| Formula | Case | Method | Remark | Shortest adsorbate-surface H(ads)···Cl(surf) contact (non-bonded) [Å] |
|---|---|---|---|---|
| RuCp2 adsorbed on GaN(0001), with three Cl for every four top Ga atoms | molecular adsorption, coverage 0.95 nm⁻² | r²SCAN+rVV10 | the gap nearly closes, so it's sensitive to the cell and method; the slab has an unscreened polarization field | 2.84 |